Formula	Space group	System	Theory	Result
La₄Se₇S	P1	-	r2SCAN meta-GGA	bulk modulus B0 66 GPa
Li2EuSiSe4	I-42m	(110) surface	r2SCAN meta-GGA	surface energy γ 0.5 J/m^2
SmMo6S8	R-3	-	r2SCAN meta-GGA	bulk modulus B0 94 GPa
BaOsSi	P4/nmm	-	vdW-DF3-opt2	ρ 7.80 g/cc; E_hull (compound itself excluded from the hull) 13 meV/atom; Fermi-level density of states 0.58 per eV per atom
Fe₄Ni₃	P1̄	-	phonons alone in PBEsol, with the spins held in order, at 300 K	electron mean free path due to electron-phonon scattering at 300 K 35.4 nm; resistivity due to electron-phonon scattering at 300 K 4.62 uOhm cm
BiTaO4	Pnna	temperature: 600, bands: hse06, carriers: electrons, doping: 19	AMSET without the carriers' screening of phonons (r2SCAN's bands fitted to HSE06's, with spin-orbit coupling)	electron mobility at 600 K (AMSET) 2 cm² V⁻¹ s⁻¹; electron drift mobility along the second-best axis at T = 600 K from AMSET 3 cm² V⁻¹ s⁻¹; fraction of electron scattering due to polar phonons in the pure crystal at 600 K 98 %; polar optical phonon scattering rate of electrons in the pure crystal at 600 K 410.3 per ps; μe (n = 10¹⁹ cm⁻³, 600 K, AMSET) 2 cm² V⁻¹ s⁻¹; n-type electrical conductivity from AMSET at a carrier density of 10¹⁹ cm⁻³ and T = 600 K 4 S/cm
Bi4ZnO9	P2/c	-	Boltzmann equation in r2SCAN	r2SCAN BTE coherent share of κ_lat at 300 K 25.43 %; κph anisotropy (most conductive over least conductive direction) at T = 300 K in r2SCAN 1.17; lowest directional κL at 300 K (r2SCAN) 1.51 W/m-K; mean phonon Γ/ω (r2SCAN, 300 K) 3.4 %; orientation-averaged phonon thermal conductivity at 300 K from r²SCAN Boltzmann transport calculations 1.60 W/m-K
Zn₄SeS₃	R3m	-	AMSET without the carriers' screening of phonons (r2SCAN's bands fitted to HSE06's, with spin-orbit coupling)	fraction of hole scattering due to polar phonons in the pure crystal at 600 K 94 %; AMSET peak σS² along the most favorable axis divided by σS² along the least favorable axis at equal p-type doping and 600 K 30.8; maximum p-type power factor along the best axis at 600 K from AMSET 5.2 μW/(cm K²); AMSET electrical conductivity at 600 K for a hole concentration of 10¹⁹ cm⁻³ 17 S/cm; hole drift mobility μ computed using AMSET at a carrier density of 10¹⁹ cm⁻³ and 600 K 11 cm² V⁻¹ s⁻¹